Simulation summary

Formula & Symmetry & Functional & Remark & Magnetic moment per atom [Bohr magnetons per atom] \\
\hline
LiSc$_3$Zn$_8$ intermetallic & #47 & r²SCAN+rVV10 & - & 0.00 \\
IO$_2$F & #19 & r²SCAN+rVV10 & - & 0.00 \\
Li$_5$Au$_8$Sn$_3$ intermetallic & #221 & GGA-PBEsol & - & 0.00 \\
LiGe & I41/a & GGA-PBEsol & - & 0.00 \\
RbBr$_3$ (rubidium bromide) & #4 & r²SCAN & - & 0.00 \\
K2PdH3 & Immm & r²SCAN+rVV10 & - & 0.00 \\
AgCdN$_3$O$_6$ & #5 & r²SCAN & - & 0.00 \\
Zr2H & Pn-3m & r²SCAN & - & 0.00 \\
NaLi2PdH3 & P4/mmm & GGA-PBEsol & - & 0.00 \\
Li$_2$FeCrO$_4$ (lithium iron chromium oxide) & #166 & r²SCAN+U & - & 0.00 \\
CsNbF$_6$ (cesium niobium fluoride) & #148 & r²SCAN+rVV10 & - & 0.00 \\
Rh$_2$Se$_3$ (rhodium selenide) & #60 & r²SCAN & - & 0.00 \\
HoBiCd$_2$O$_6$ (holmium bismuth cadmium oxide) & #146 & r²SCAN & 4f moments left out & 0.00 \\
wurtzite HgS & #186 & HSE & - & 0.00 \\
Na$_2$ZnSb$_4$ (sodium zinc antimonide) & #122 & GGA-PBE & - & 0.00 \\
BiLaS$_2$Cl$_2$ & #31 & r²SCAN & - & 0.00 \\
cubic perovskite AuCsBr3 & - & r²SCAN+rVV10 & - & 0.00 \\
ZnScAlO$_4$ (zinc scandium aluminum oxide) & #160 & r²SCAN & - & 0.00 \\
Pd$_3$Sc$_2$Te$_3$ (palladium scandium telluride) & #44 & r²SCAN+rVV10 & - & 0.00 \\
Ba$_7$C$_3$N$_6$F$_8$ & #12 & r²SCAN & - & 0.00 \\
LaSnTaO$_6$ (lanthanum tin tantalum oxide) & #150 & GGA-PBEsol & - & 0.00 \\
BiBrCl$_2$ & #71 & r²SCAN+D4 & - & 0.00 \\
CaTl$_2$Sn intermetallic & #123 & r²SCAN & - & 0.00 \\
Rb$_2$NO$_2$Br & #8 & r²SCAN+rVV10 & - & 0.00 \\